Formula, System, Functional, Result
"InMe3 adsorbed on a free monolayer of MoS2, with one top S in 16 missing", "coverage 0.72 per nm², intact", r²SCAN+rVV10, closest bonding distance of adsorbate In to surface S 2.95 Å; largest change in In–C bond distance upon adsorption 0.012 Å
InMe3 adsorbed on a free monolayer of WS2, "coverage 0.72 per nm², intact", r²SCAN+rVV10, closest bonding distance of adsorbate In to surface S 3.08 Å